First-principles data

FeZrSbO6 [P312] was studied in r2SCAN with spin–orbit coupling, where its magnetocrystalline anisotropy coefficient equals -0.16 MJ/m³ and its magnetocrystalline energy equals -0.10 meV per magnetic atom. monoclinic MgIn5Te8 [C2] was studied in r2SCAN+rVV10, where its stiffness matrix element C44 equals 4.1 GPa, its stiffness matrix element C15 equals -0.3 GPa and its stiffness matrix element C35 equals 0.2 GPa. Within r2SCAN+U, monoclinic FeGa2(PO4)3 [C2] (absolute temperature 300 K) is found to have a lattice thermal conductivity κ_L of an individual 100 nm crystallite along the a axis of 2.1 W/m-K, a lattice contribution to the thermal conductivity along b within one grain of size 100 nm of 2.2 W/m-K and an intragrain lattice thermal conductivity along c for a grain size of 100 nm of 3.2 W/m-K. Within r2SCAN with spin–orbit coupling, holes in SnGeTe2 [R3m] (remark: The undoped crystal's own electrons and holes change the coefficient by 10 μV/K or more up to 10¹⁹ per cm³ at 300 K, up to 10²⁰ at 600 K and up to 10²⁰ at 900 K, and the second set's often at heavier doping and lower temperature too. Those values, of which some even have their sign reversed, hang on the overlap, and on giving electrons and holes the same relaxation time. r2SCAN can close a real gap. HSE06 gives these bands a gap of 0.05 eV) is found to have a thermoelectric power at 900 K and a carrier density of 1e+20 cm⁻³ of 3 uV/K. tetragonal BaCo4Sn6 [I-42m] was studied in r2SCAN, where its spin-wave stiffness coefficient equals 785 meV Å² and its exchange stiffness A equals 2.9 pJ/m. Within r2SCAN, hexagonal Sc2IrAl3 [P63/mmc] is found to have a principal EFG component V_zz at the Ir site of 3.13 ×10²¹ V/m² and a η_Q(Ir) of 0.00. The In vacancy in cubic ordered In0.25Al0.75As [P-43m] was studied in r2SCAN with HSE06 band edges, where its unpaired electron number in the q = -2 state equals 1. Within r2SCAN, the Mössbauer signal from 197Au nuclei in orthorhombic Nb6Pd5Au [Immm] is found to have a Mössbauer quadrupole splitting of gold of -1.37 mm/s, a principal EFG component V_zz at the Au site of -12.9 ×10²¹ V/m² and a η_Q(Au) of 0.00. Within r2SCAN, Ba5AgIn2 [I4/mcm] is found to have a maximum ρλ over the transport axes of 54.9 ×10⁻¹⁶ Ω m². N-type carriers in hexagonal Cu3Ta7O19 [P63/m] was studied in HSE06, where its thermoelectric power at 900 K and a carrier density of 1e+18 cm⁻³ equals -686 uV/K, its thermoelectric power at 900 K and a carrier density of 1e+19 cm⁻³ equals -487 uV/K, its thermoelectric power at 900 K and a carrier density of 1e+20 cm⁻³ equals -290 uV/K and its thermoelectric power at 900 K and a carrier density of 1e+21 cm⁻³ equals -102 uV/K. tetragonal SiTe2 [I-42d] was studied in r2SCAN+rVV10, where its Si RMS displacement per axis at 298 K equals 0.114 Å and its Te RMS displacement per axis at 298 K equals 0.127 Å. Within r2SCAN with spin–orbit coupling, orthorhombic VPd2Au [Cmcm] is found to have an orbital magnetic moment of vanadium with spins along the a axis of 0.027 μ_B and a V orbital magnetic moment (spin quantization axis along b) of 0.015 μ_B.